We ran r2SCAN+rVV10 on a slab model of the orthorhombic Pca21 HfO2 (001) surface (free-standing, 6 cation layers) ([001] polar axis, 1 N per 26 Å² cell replacing O on the positive side, each paired with one H⁺ added to the negative side) (remark: not checked against measurements; sensitive to the arrangement of H; the k-mesh can miss a band edge) and found that its ionization energy at the positive polar face is 6.97 eV, its ionisation potential at the negatively polarised face is 6.41 eV, its P+ surface electron affinity is 3.26 eV, its electron affinity E_vac − EC on the side with negative bound polarization charge is 2.69 eV and its computed bandgap (counting any surface states) is 3.72 eV. When a free-standing ZrO2 slab (parent phase: tetragonal P42/nmc, orientation: (100), cation layers: 8) (H2O adsorbed on both surfaces at 1 per 37 Å² each, indexed to lattice parameters 3.6, 3.6 and 5.2 Å) is calculated with r2SCAN+rVV10 (remark: not checked against measurements; it may have no barrier to the lower form; sensitive to the arrangement of H; only metastable; the k-mesh can miss a band edge), the two-surface average ionization energy (IE) is 6.63 eV, the electron affinity referenced to the mean vacuum level of the two surfaces is 2.17 eV and the computed bandgap (counting any surface states) is 4.47 eV. We ran HSE06 on r2SCAN+rVV10 geometries on an m-Hf0.5Zr0.5O2 (111) slab in vacuum (P21/c, 2 cation layers) (Hf and Zr alternating plane by plane, 4 surface O swapped for 2 F apiece on each side of a cell of area 49 Å²) (remark: not checked against measurements; it may have no barrier to the lower form; only metastable; the k-mesh can miss a band edge) and found that its ionisation energy on the higher-vacuum-level side is 11.20 eV, its E_vac − E_VBM at the surface with the lower E_vac is 11.18 eV, its electron affinity of the surface with the higher vacuum level is 4.90 eV, its electron affinity relative to the lower of the film's two vacuum levels is 4.88 eV and its computed bandgap (counting any surface states) is 6.30 eV.